r²SCAN+SOC gives the (1 0 1) face of ZnW$_4$Ta$_5$ (P4/mmm, #123) (9.5 Å film) a N(E) within ~0.2 eV of E$_F$ of 0.638 states/eV per atom. DFT-PBEsol predicts that the (1 1 0) face of Ni$_3$La$_2$ (Cmce, #64) (4.4 Å film) has a WF of 2.6 eV. DFT-PBEsol predicts that the (1 1 0) face of BiNiHo (F$\bar{4}$3m, #216) (4.5 Å film) has a WF of 3.4 eV. HISS predicts that La$_{\mathrm{Sr}}$ in AgPdSr$_2$ (P4/mmm, #123) (1 in 16) has a N(E) within ~0.4 eV of E$_F$ of 0.450 states/eV per atom. DFT-PBEsol gives Hf$_4$CN$_3$ (P4/mmm, #123) a mean atomic volume of 12 Å3/atom. DFT (LDA) gives Re$_{\mathrm{Mn}}$ in MnRbO$_4$ (Pnma, #62) (1 in 4) a theoretical max. energy gap near E$_F$ of 2.280 eV and a theoretical HOMO-LUMO gap of 2.280 eV. DFT-r2SCAN gives Cu$_{12}$WZn$_2$ (C2/m, #12) a mean atomic volume of 12 Å3/atom. PET-OMat-S+D3(BJ) (machine-learned potential) gives neutral Rb$_{\mathrm{Ca}}$ in CaRbCl$_3$ (R3c, #161) (40-atom cell, from the pure elements) a defect formation energy of 3.6 eV. DFT-PBEsol gives the (0 1 0) face of Al$_5$NiRh$_6$ (Cmmm, #65) (12.6 Å film) an avg. NN distance r$_{NN}$ of 2.520 angstrom, a geometric slab thickness excluding atomic radii of 10.69 angstrom and a shortest interatomic distance of 2.484 angstrom. DFT-r2SCAN predicts that CuAl$_2$ (P2$_1$/m, #11) has a shortest interatomic distance of 2.570 angstrom. N12 predicts that Y substituting for La in LaRu2AlO6 (Pmn21) (1 in 4) has a N(E) within ~0.4 eV of E$_F$ of 0.642 states/eV per atom. rVV10 gives Mo$_{\mathrm{W}}$ (site 1 of 3) in W$_3$NbSe$_6$Te$_2$ (Pm, #6) (1 in 6) a substitution energy of -0.5 eV. M08-HX gives Ca2TiPb3O10 (P-1) a theoretical band-gap energy of 4.8 eV. DFT-PBEsol predicts that ZrAg2 (I4/mmm) has an enthalpy of formation of -0.1 eV/atom. SevenNet-0 (machine-learned potential) predicts that NbSc$_2$B$_6$ (P6/mmm, #191) has a G$_{Hill}$ of 78.99 GPa, a Young's modulus (Voigt–Reuss–Hill average) of 210.1 GPa, a C$_{11}$ of 313.2 GPa, a C$_{12}$ of 144.8 GPa, a C$_{13}$ of 152.3 GPa and a C$_{33}$ of 325.3 GPa. DFT-PBEsol predicts that a neutral F interstitial in Ba3Nb2TiO9 (P-3m1) (30-atom cell) has a N(E) within ~0.4 eV of E$_F$ of 0.209 states/eV per atom. DFT-r2SCAN predicts that neutral V$_{\mathrm{Si}}$ (next to 7 Nb, 1 Pt and 1 Si) in PtNb$_2$Si$_2$ (C2/m, #12) (30-atom cell) has an average outward breathing displacement of the defect's nearest neighbours of -0.192 angstrom and a largest displacement of a host atom of 2.075 angstrom. DFT-r2SCAN gives neutral V$_{\mathrm{Ga}}$ (site 1 of 7) in Ga$_7$P$_3$As$_2$Sb$_2$ (P1, #1) (28-atom cell, from the pure elements) a defect formation energy of 2.7 eV. DFT-r2SCAN predicts that W$_{\mathrm{Mo}}$ (site 1 of 3) in MoHfN$_2$ (P312, #149) (1 in 9) has a lattice parameter a of 5.112 angstrom, a c of 5.783 angstrom, a ⟨d$_{NN}$⟩ (dopant site, 6-fold coordination) of 2.210 angstrom and a ΔV/V (per-atom volumes) of 0.001 %. r²SCAN+D3(BJ) gives neutral V$_{\mathrm{S}}$ (next to 6 Sr) in Sr$_2$RaS$_3$ (P$\bar{3}$m1, #164) (24-atom cell) a net μ$_{spin}$ per cell of 0.000 μ_B and a maximum spin magnetic moment on a single atom of 0.000 μ_B. DFT-HSE06 predicts that a (101) thin film of RbIF (about 8 Å thick (on the ordered crystal's own axes), with Cs for the outermost Rb) has a theoretical E$_g$^dir of 2.728 eV. DFT-PBEsol predicts that WMoSrS$_6$ (C2, #5) has an E$_{mix}$ (ref. SrW$_2$S$_6$ and SrMo$_2$S$_6$, both C2/m) of -1.430 meV per atom. r²SCAN+D3(BJ) predicts that Sn$_{\mathrm{Nb}}$ in NbLaBa$_2$O$_6$ (C2/m, #12) (25% Sn) has a theoretical max. energy gap near E$_F$ of 3.537 eV and a theoretical HOMO-LUMO gap of 0.000 eV. DFT-HSE06 gives RbICl$_6$ (C2/m, #12) a theoretical max. energy gap near E$_F$ of 2.406 eV and a theoretical HOMO-LUMO gap of 2.406 eV. DFT-HSE06 predicts that Na$_{\mathrm{Ge}}$ in chalcopyrite CdGeAs$_2$ (1 in 8) (remark: doubtful: it includes the strain energy of another functional's geometry) has a substitution energy of 2.7 eV. DFT-r2SCAN predicts that the (11-20) surface of CaYSeS (R3m) (7.9 Å film) has a N(E) within ~0.2 eV of E$_F$ of 0.539 states/eV per atom. PBEsol+SOC gives As$_{\mathrm{Co}}$ in Heusler Co$_2$MnGe (12.5% As) a N(E) within ~0.4 eV of E$_F$ of 0.560 states/eV per atom, a net μ$_{spin}$ per cell of 20.03 μ_B, a maximum spin magnetic moment on a single atom of 3.131 μ_B and a maximum absolute m$_{orb}$ over all atomic sites of 0.044 μ_B. DFT-PBEsol gives Ti$_4$P$_3$ (I$\bar{4}$3d, #220) a N(E) within ~0.4 eV of E$_F$ of 0.688 states/eV per atom. r²SCAN+D3(BJ)-ATM gives YPSe$_4$ (P$\bar{1}$, #2) a theoretical E$_g$^dir of 1.594 eV. DD-r²SCANH gives Bi$_{\mathrm{Zr}}$ in ZrBaO$_3$ (I4/mcm, #140) (1 in 8) a theoretical HOMO-LUMO gap of 0.000 eV. DFT-HSE06 gives a neutral Br vacancy (site 1 of 2) in Na2PbMnBr6 (R3) (30-atom cell) a theoretical max. energy gap near E$_F$ of 2.304 eV, a theoretical HOMO-LUMO gap of 1.281 eV, a net μ$_{spin}$ per cell of 14 μ_B and a maximum spin magnetic moment on a single atom of 4.661 μ_B. DFT-r2SCAN predicts that neutral Lu$_{\mathrm{Y}}$ in LuYLa$_2$O$_6$ (P2$_1$/c, #14) (40-atom cell, from the pure elements) has a defect formation energy of -0.1 eV.